Calculated properties

Formula; Space group; Functional; Calculated energy gap [eV]
CaAuPb; F-43m; r²SCAN; 0.0